Task: estimate the LAK on r²SCAN geometries result for an O atom (bonded to 1 In and 3 Zn; to 1 In and 4 Zn without the defect; 3.05 Å from the defect) at an O vacancy holding one H (charge +1; as H on metal; the missing O was bonded to 1 In and 3 Zn; nearest metals In at 1.8 Å, Zn at 2.1 Å, Zn at 2.2 Å, Zn at 2.2 Å and In at 3.3 Å) in non-crystalline In-Zn oxide of metal composition In:Zn = 1:3 (remark: such values missed their lab check; a learned potential made the glass).
Answer: ¹⁷O NMR quadrupolar coupling parameter C_Q 2.84 MHz

Task: estimate the LAK on r²SCAN geometries result for a Zn atom (with a share of the trapped electrons; neighbours O at 2.03, 2.04 and 2.07 Å; nearest metal In at 2.64 Å; 5.49 Å from the defect) at interstitial H (charge -1; as a hydroxyl; nearest metals Ga at 2.6 Å, Ga at 2.7 Å, In at 2.9 Å, Ga at 3.0 Å and Ga at 3.4 Å) in a-InGaZnO4 (remark: such values missed their lab check; a learned potential made the glass; metals trap two of the electrons, and in HSE06 such forms are almost never as stable as charge +1; includes a lasting rearrangement of the glass).
Answer: zinc-67 quadrupolar coupling C_Q 20.6 MHz and EFG tensor asymmetry 0.47

Q: What does LC-ωPBE-D3(BJ)/SMD//B3LYP-D4 give for the Si-Si bond of SiH-Si at a corner of an H-terminated ten-atom silicon cluster (a (111) surface model), oxidized by the ClO⁻ anion in water (3 more waters included explicitly, 1 mol dm⁻³ etchant, oxidation proceeds stepwise) (remark: this method missed its lab check; the change with temperature is unreliable; only the oxidant's O transfer was searched, and its Cl transfer may be much faster)?
A: The decadic logarithm of the Eyring–Polanyi rate per bond in s⁻¹ at 80 °C with etchant at 1 mol dm⁻³ is -1.9.

Q: What does PBEsol ΔSCF on HSE06 geometries give for a Si atom (bonded to 1 O at 1.61 Å, 2 N at 1.74 to 1.76 Å and 1 Cl at 2.04 Å; bonded to the added Cl; 1.8 Å into the amorphous Si4O5N2 from the interface) at a Si dangling bond (backed by two N and one O) with added Cl (charge 0; 2.3 Å into the amorphous Si4O5N2 from the interface) in a stack of Si(001)–Si4O5N2 interface (remark: atoms' shifts narrowly missed their lab check; one small model of the interface; the frozen core made Si's shifts 12% too large in test molecules; includes this model's interface dipole)?
A: The ΔE_B(Si 2p) referenced to the mean E_B inside the Si without the defect is 3.16 eV, the initial-state Si 2p CLS vs. the mean line of the defect-free Si interior is 1.70 eV and the final-state relaxation part of the Si 2p chemical shift vs. the average line inside defect-free silicon is 1.46 eV.

Task: estimate the r²SCAN+rVV10 result for the etch step (*Si)2(*SiH)SiBr + Br2(g) → (*Si)(*SiH)SiBr2 + *SiBr (Br2 breaking the Si-Si back bond) on H-Si(100) surface (2×1, 1 H on each dimer atom) (1.18 nm² supercell).
Answer: minimum of the two new Si-Br bond lengths in the product 2.25 Å and new Si–Br bond length in the final state, longer of the two 2.33 Å

Task: estimate the r²SCAN ΔSCF on r²SCAN+rVV10 geometries result for a C atom (in C4H13N2Si; bonded to 3 H and N; one of 4 alike) of the adsorbed product of the step N-H* + SiH(NMe2)3 → N-SiH(NMe2)2* + HNMe2 on (111) surface of TiN with a full NH overlayer where the next nitrogen layer would lie (coverage 1.08 × 10¹⁴ cm⁻²) (remark: its lab check passed, but had no case like this; an idealized termination; the product may have lower forms; the hole is probably overscreened in this small cell).
Answer: BE(C 1s) relative to the Fermi edge with single-line experimental calibration 287.01 eV

Q: What does HSE06 give for a N_O-Zr_Al pair in sapphire (Al2O3) (defect charge +1, electron spin 1/2, point symmetry ~C1)?
A: The total net spin on aluminum atoms is 0.01 electrons, the total net spin on nitrogen atoms is 0.82 electrons, the total net spin on oxygen atoms is 0.16 electrons and the total net spin on zirconium atoms is 0.02 electrons.

Q: What does HSE06 give for a Mg_Si-Na_i pair in quartz (SiO2) in P3_221 (charge 0, spin 1/2, about C1 symmetry, nucleus: O with 1 Si at 1.61 Å, 1 Mg at 1.92 Å and 1 Na at 2.43 Å, 2.34 Å from the atom with the most spin)?
A: The ¹⁷O HFC principal value A_ii (lowest in magnitude) is 17.6 MHz, the ¹⁷O principal hyperfine coupling constant (middle by magnitude) is 18.8 MHz, the principal component of A(¹⁷O) with the largest absolute value is -190 MHz and the A_iso^core(¹⁷O) is 57.9 MHz.

Task: estimate the HSE06 on r²SCAN+rVV10 geometries result for Zn and Hf co-doped wurtzite Al0.67Sc0.33N (2.08% and 2.08% of cation sites, respectively) (zero external stress, random alloy modelled by one Al30Sc16HfZnN48 SQS) (remark: this method missed its lab check).
Answer: calculated bandgap (counting any defect levels) 4.37 eV

Task: estimate the r²SCAN+rVV10 result for interstitial Pt in ZnTe in F-43m.
Answer: net atomic charge of Pt from Bader analysis, defect charge state +1 -0.55 e, net atomic charge of Pt from Bader analysis, defect charge state 0 -0.61 e, net atomic charge of Pt from Bader analysis, defect charge state -1 -0.80 e and net atomic charge of Pt from Bader analysis, defect charge state -2 -0.92 e

Task: estimate the RPBE + harmonic transition-state theory on rescaled r²SCAN geometries and vibrations result for chlorine interstitial migration in tungsten silicide (WSi2) in I4/mmm (fastest diffusion direction, in the (001) plane, p(HCl) = p(H2) = 1 bar, assuming a dilute solution and no compound formation) (remark: not checked against measurements).
Answer: log₁₀[Φ/(atoms m⁻¹ s⁻¹)] at 100 °C -132.7, log₁₀[Φ/(atoms m⁻¹ s⁻¹)] at 400 °C -65.9 and log₁₀[Φ/(atoms m⁻¹ s⁻¹)] at 800 °C -34.8

Q: What does HSE06 give for Al on In's site next to N on O's site in bixbyite In2O3 in Ia-3 (charge 0, spin 1/2, on the In site with 6 O at a mean 2.18 Å, about C1 symmetry, nucleus: In with 1 N at 2.16 Å and 5 O at 2.16 to 2.24 Å, 2.16 Å from the atom with the most spin) (remark: the isotropic part lacks core polarization)?
A: The principal ¹¹⁵In hyperfine coupling constant of smallest magnitude is -199 MHz, the A(¹¹⁵In) principal value (second largest in magnitude) is -201 MHz and the principal ¹¹⁵In hyperfine coupling constant of largest magnitude is -205 MHz.

Q: What does PBEsol ΔSCF on HSE06 geometries give for a Si atom (bonded to 1 N at 1.83 Å and 3 Si at 2.34 to 2.47 Å; bonded to the added N; 1.7 Å into the Si from the interface) at a Si dangling bond (backed by three Si) with N in place of the Si (charge 0; 1.0 Å into the Si from the interface) in a stack of Si(001)–HfO2 interface (remark: atoms' shifts narrowly missed their lab check; one small model of the interface; the frozen core made Si's shifts 12% too large in test molecules)?
A: The ΔE_B(Si 2p) referenced to the mean E_B inside the Si without the defect is 0.84 eV, the initial-state Si 2p CLS vs. the mean line of the defect-free Si interior is 0.81 eV and the final-state relaxation part of the Si 2p chemical shift vs. the average line inside defect-free silicon is 0.03 eV.

Task: estimate the r²SCAN+rVV10 result for the reaction GaCl(g) → GaCl* (adsorption of a growth species) on GaP(110) (clean surface) (1.25 nm² surface cell) (remark: charges from the smooth valence density).
Answer: Bader charge of the adsorbed Ga atom 0.61 e and Bader charge of the adsorbed Cl atom -0.62 e

Q: What does r2SCAN give for Mo3Si in Pm-3n (Cr3Si-type structure, in tension along [100], other stresses relaxed) (remark: past the first instability in r2SCAN)?
A: The volume strain ε_V in tension at ε = 20% is 11.4 %, the volume strain ε_V in tension at ε = 22.5% is 12.9 %, the volume strain ε_V in tension at ε = 25% is 14.5 %, the volume strain ε_V in tension at ε = 27.5% is 15.9 %, the volume strain ε_V in tension at ε = 30% is 17.5 % and the volume strain ε_V in tension at ε = 32.5% is 19.1 %.

Task: estimate the RPBE result for Cu migration along the Σ5 (310)[001] symmetric tilt grain boundary in fcc Ir (remark: the same calculation in r2SCAN missed its lab check).
Answer: vacancy-mediated migration barrier of substitutional Cu on Ir sites along [001], as an Cu–vacancy pair 1.32 eV, vacancy-mediated migration barrier of substitutional Cu on Ir sites along [1-30], as an Cu–vacancy pair 1.32 eV, Cu interstitial(cy) migration barrier along [001] 1.57 eV and Cu interstitial(cy) migration barrier along [1-30] 1.46 eV

Task: estimate the r²SCAN ΔSCF result for a Ga_Si-H_i pair in 4H-SiC (4H polytype, charge 0, on the Si site with 4 C at 1.89 to 1.90 Å, atom: C with 3 Si at 1.85 to 1.86 Å and 1 Ga at 1.92 Å, 1.9 Å from the defect) (remark: such values missed their lab check).
Answer: ΔE_B(C 1s) relative to the same site in the perfect lattice -0.29 eV, C 1s binding energy minus its site-averaged value in the defect-free lattice -0.27 eV, initial-state term of ΔE_B(C 1s) (defective minus perfect crystal, same site) -0.24 eV and final-state relaxation contribution to the C 1s BE shift from the perfect-lattice value at the same site -0.05 eV

Q: What does r2SCAN give for N_i in m-ZrO2 (net magnetization 1 μB (q = +4), 0 μB (q = +3), metastable geometry for q = +3) (remark: one charge is never the lowest (negative U); from an extrapolated curve; such barriers missed their lab check, and real ones can be far lower)?
A: The height of the crossing point above the initial-state minimum in the configuration coordinate diagram, electron capture at q = +4 is 1.12 eV and the nonradiative electron capture barrier in the Marcus approximation, charge state +4 before capture is 0.98 eV.

Q: What does RPBE give for diffusion of the interstitial O along the coincidence interface of Si-terminated CoSi2(111) with bcc Ta(110) (5:8 surface unit cells, twist angle 24.7°, in-plane strain in Ta of 0.5% and -1.5%) (remark: the same calculation in r2SCAN missed its lab check; an idealized interface)?
A: The energy of the defect at the boundary minus that of the same defect in bulk CoSi2 is -2.60 eV.

Q: What does r²SCAN ΔSCF on HSE06 geometries give for an added F atom (bonded to 1 Ga at 1.92 Å and 1 In at 2.09 Å with an angle of 131°; 2.5 Å into the amorphous InGa3Zn2O8 from the interface) at an O vacancy with added 2 F (charge 0; 2.4 Å into the amorphous InGa3Zn2O8 from the interface) in a stack of amorphous HfO2/amorphous InGa3Zn2O8 heterostructure (remark: atoms' shifts narrowly missed their lab check; one small model of the interface)?
A: The F 1s core level to amorphous InGa3Zn2O8 VBM energy separation (calibrated to one measured peak) is 683.47 eV.

Q: What does r²SCAN+rVV10 give for OH-covered amorphous HfO2 (6.7 nm⁻²) at a HCl coverage of 1.7 nm⁻² (surface unit cell of 1.20 nm²) (remark: a rebuilt layer, which a real surface needn't reach; from a provisional projection; one patch of a glass that a learned potential made)?
A: The mean ICOHP in the starting surface of the oxygen–hafnium back bonds that remain intact, surface O subsequently bonded to 1 added H is -4.53 eV and the avg. ICOHP (O–Hf back bonds, intact), after modification, surface O bound to 1 added H is -3.14 eV.

Q: What does r²SCAN+rVV10 give for a shorted capacitor of wurtzite AlN (0001) between Pt(111) electrodes (8 cation planes thick, fcc Pt strained to fit the film, abrupt single-domain model, with 1/3 N removed and 1/3 O added for each outermost cation at its top interface, polarized toward the top interface, planes counted from the interface that the polarization points away from) (remark: not checked against measurements; an electrode reconstructed)?
A: The out-of-plane component of the cation–anion relative polar displacement for cation layer 7 is 0.57 Å.

Q: What does r²SCAN ΔSCF give for an O atom (of a hydroxyl; neighbours Zn at 2.04 Å (which has 4 O), Ga at 2.07 Å (5 O), Zn at 2.31 Å (4 O); H at 0.988 Å; 0.99 Å from the defect) at interstitial H (charge -1; as a hydroxyl; nearest metals Zn at 2.4 Å, Ga at 2.6 Å, Zn at 2.6 Å, Ga at 2.7 Å and Zn at 2.8 Å) in amorphous InGaZnO_x (In/Ga/Zn molar ratio 1/1/4) (remark: a learned potential made the glass; the structure isn't a minimum in HSE06; it may ionize in a larger cell; metals trap two of the electrons, and in HSE06 such forms are almost never as stable as charge +1; includes a lasting rearrangement of the glass; without the cell's charged background, about 0.2 eV higher per unit of positive charge)?
A: The O 1s core-level binding energy shift relative to the O average in the defect-free film is 0.44 eV.

Q: What does HSE06 ΔSCF give for an O atom (bonded to 2 Si at 1.62 Å with an angle of 170°; 5.0 Å into the amorphous SiO2 from the interface) in a stack of SiO2 on 3C-SiC(001) (remark: atoms' shifts narrowly missed their lab check; one small model of the interface)?
A: The core-level shift (CLS) of O 1s from its mean binding energy at interior sites of the amorphous SiO2 is 0.15 eV.